DFT results

When the tetragonal NbTi₂CN₂ (100) surface (space group I4mm) (7.6 Å thick) is calculated with r2SCAN+D3(BJ)-ATM, the surface energy is 3.36 J/m².
When B incorporated on the C sublattice (B_C) in monoclinic Ru₂La₂CGe₂ (space group C2/m) (substituted fraction x = 1/4) is calculated with DFT (PBEsol), the substitution energy is -0.13 eV.
When the trigonal Ga₂In₂PSb₃ (112̄0) surface (space group P3m1) (6.5 Å thick) is calculated with r2SCAN+D3(BJ)-ATM, the electron affinity is 4.33 eV.
We ran DFT (PBEsol) on neutral Ga on the Sb site (Ga_Sb) (site 3 of 5) in orthorhombic AlGaIn₃Sb₅ (space group Imm2) (pure-element reservoirs, 30-atom supercell) and found that its formation energy is 1.24 eV.
When the (110) surface of SrPSe3 (space group P21/c) (9.2 Å film) is calculated with HSE06 hybrid DFT (remark: doubtful: the gap is so narrow that the bands may be crossed or inverted), the computed smallest direct gap is 0.083 eV.
We ran r2SCAN-L on neutral In on the As site (In_As) (site 1 of 4) in triclinic Ga₃In₃P₂As₄ (space group P1) (pure-element reservoirs, 24-atom supercell) (remark: doubtful: it includes the strain energy of another functional's geometry) and found that its formation energy is 1.93 eV.
We ran GW (G₀W₀@r2SCAN) on Zn incorporated on the Ni sublattice (Zn_Ni) in CdI2-type nickel dioxide (11.1% Zn doping) and found that its computed widest gap near the Fermi level is 0.942 eV and its computed gap between filled and empty levels is 0.684 eV.
When Au4Si (space group C2221) is calculated with DFT (PBEsol), the computed band gap is 0.00 eV.